Calculated properties

Task: estimate the DFT-r2SCAN result for P interstitial in a-ZrB₂ (relaxed from the largest voids, site-averaged) (remark: a learned potential made the glass).
Answer: Bader charge of P (at the easiest hop's saddle) -1.12 e, Bader volume of P (at the easiest hop's saddle) 18.1 Å³, magnetic moment of P (at the easiest hop's saddle) 0 μB and distance from P to its nearest atom (at the easiest hop's saddle) 1.89 Å

Q: What does harmonic transition-state theory on rev-vdW-DF2 give for the reaction Si₃H₈* → SiH₃SiHSiH₃* + H* on Si-terminated TaSi₂(101̄2) precovered with 7.9 CH₃O per nm² (slab area 1.53 × 10⁻¹⁴ cm² per cell) (remark: this method missed its lab check on clean surfaces' barriers; the layer has a lower arrangement that the search missed; the surface itself rearranges; counts from the reactant's rearranged layer; the top may be too high, as its layer is in a higher form than the reactant's; the search may have missed a lower arrangement of the layer; may include a further rebuilding of the surface; getting through the layer probably has a higher barrier; only an estimate, as no saddle converged; further bonds break past the saddle)?
A: The log10 of the reaction probability per collision from the gas (300 °C, if the layer doesn't block it) is -16.0.

Q: What does rev-vdW-DF2 give for Rh(cod)Cp adsorbed on Rh(211) precovered with 11.2 H per nm² (1.78 nm² cell, cod: 1,5-cyclooctadiene) (remark: this method missed its lab check on clean surfaces)?
A: The formation energy (against Rh(cod)Cp(g)) is -2.39 eV and the change in adsorption energy from the clean surface (positive if weaker) is 0.77 eV.

Q: What does rev-vdW-DF2 give for an ordered monolayer of the amine C8H19N (R-NH2 → RNH2*, R = octyl) on pristine Ta(110) (remark: this kind of calculation missed its lab check)?
A: The packing density with the lowest energy per molecule (out of 3.72, 4.35 and 5.21) is 3.72 molecules/nm².

Q: What does DFT-r2SCAN give for Bi diffusion by exchange with a vacancy in cubic Mo (#229) (replacing molybdenum, with a molybdenum-site vacancy as its partner)?
A: The Bader charge of Bi (at the transition state) is -0.37 e, the magnetic moment of Bi (at the transition state) is 0 μB, the relaxation volume (at the transition state) is 1.0 Å³ and the shortest Bi-Mo distance (at the transition state) is 2.78 Å.

Task: estimate the rev-vdW-DF2 result for inward diffusion of F at the Ni/Si-terminated NiSi(010) surface (axes b < a < c, the most weakly bound atom of an adsorbed layer of 5.2 F atoms/nm² (3 per cell), with the others left on the surface, from its most stable site up to 2.15 Å deep to that 2.15 to 4.3 Å deep) (remark: not checked against measurements; a host atom moved far off its site; metastable, as a structure with a displaced host atom lies lower; a whole plane shifted sideways, so it may depend on the slab's size).
Answer: overall barrier (without zero-point energy) 1.28 eV, zero-point correction to the barrier -0.01 eV and rate prefactor (300 °C) 3.4e+12 s⁻¹

Q: What does r2SCAN on HSE06 geometries give for F on O's site next to Si on La's site in hexagonal La2O3 (P-3m1) (charge +1, spin 1/2, on the O site with 6 La at a mean 2.73 Å, about C1 symmetry, nucleus: La with 6 O at 2.33 to 2.83 Å and 1 F at 2.73 Å, with the most spin) (remark: this charge is never the stable one; the cell is far too small for this state)?
A: The net spin on the atom (in its Voronoi cell) is 0.149 electrons.

Q: What does rev-vdW-DF2 give for the transition state for diffusion of B into the Ru(10-10) surface (1.4 B atoms/nm², between its most stable site up to 2.15 Å deep and that 2.15 to 4.3 Å deep)?
A: The vibrational frequency of B in the fixed host (lower of two modes across the path) is 493 cm⁻¹ and the vibrational frequency of B in the fixed host (higher of two modes across the path) is 997 cm⁻¹.

Task: estimate the HSE06 ΔSCF on r2SCAN+rVV10 geometries result for an O atom (bonded to C, and to Al of the surface) of intact adsorbed HCHO on pristine (0001) facet of α-phase Al₂O₃ (areal coverage of 0.73 per square nanometer) (remark: not checked against measurements).
Answer: core-level O 1s binding-energy shift (relative to O bonded to C in gaseous HCHO) -3.31 eV

Task: estimate the r2SCAN+rVV10 result for F/4H-SiC(112̄0) at 3.7 F per nm², starting from the bare surface (periodic surface cell, 1.07 nm² in area) (remark: from a provisional projection).
Answer: mean F-Si ICOHP (added F bonded to 1 Si) -8.78 eV and mean F-Si bond order ICOBI (added F bonded to 1 Si) 0.66

Q: What does PBEsol on HSE06 geometries give for Ta on Hf's site next to interstitial N in monoclinic HfO2 (P21/c) (charge +1, spin 1/2, about C1 symmetry, nucleus: O with 1 N at 1.34 Å, 1 Ta at 2.03 Å and 2 Hf at 2.53 to 2.73 Å, part of the defect, 1.34 Å from the atom with the most spin) (remark: this charge is never the stable one)?
A: The isotropic ¹⁷O hyperfine coupling a is -14.9 MHz, the axial ¹⁷O hyperfine coupling b (A∥ = a + 2b) is -57.8 MHz, the quadrupole coupling eQVzz/h of ¹⁷O is -8.17 MHz and the net spin on the atom (in its Voronoi cell) is 0.323 electrons.

Task: estimate the DFT-r2SCAN result for N diffusion along the Σ3 (111)[1-10] symmetric tilt grain boundary in fcc Ir (remark: this method missed its lab check).
Answer: energy of the substitutional N above the most stable state of N there 0.80 eV and energy of the interstitial N above the most stable state of N there 0.00 eV